Calculated properties

compound  symmetry  system  theory  calculated bandgap [eV]  experimental value
(111)-oriented L12 VRh3 surface  -  8.7 Å thick  MVS  0.00  -
SnPt3S4Se4  #8  ultrathin sheet, 1L  optB88-vdW  1.05  -
Sn2WMo2S10  #8  ultrathin sheet, 1L  HSE06+D3  0.86  -
In5N2As2Sb  #8  -  HSE  0.00  -
(001)-oriented Y2Sb surface  #129  8.4 Å thick  HSE  0.00  -
Sc4Au3Ge  R-3m  (10-10) surface, 4.1 Å film  HSE  0.00  -
(001)-oriented SrPb2F6 surface  #71  18.6 Å thick  HSE  5.51  -
PbSnSe3  #5  -  r²SCAN  0.00  -
MgZn3S3Se  P3m1  (11-20) surface, 7.8 Å film  r²SCAN  3.10  -
TiPtSeSTe2  #1  -  TM  0.00  -
(101)-oriented PtAu surface  #129  10.6 Å thick  HSE12s  0.00  bulk Au0.5Pt0.5 (alloy): band gap = 0 eV (metallic, no gap)
(110)-oriented CsCl-type BeCu surface  -  9.4 Å thick  HSE  0.00  -
W4Mn5Cr3Ge2Si2  #42  -  GGA-PBEsol  0.00  -
BaSrPdAg3Ga4  I212121  -  r2SCAN+SOC  0.00  -
BaCd  -  (110) film, about 9 Å thick  HSE  0.00  -
AlBNP  P3m1  (11-20) surface, 6.3 Å film  HSE  2.76  -